First-principles data

compound	symmetry	functional	longitudinal speed of sound in a polycrystal [km/s]	transverse speed of sound in a polycrystal [km/s]	elastic Debye temperature [K]
CoNi$_4$Pt	Cmmm	PBEsol	5.689	3.084	457.0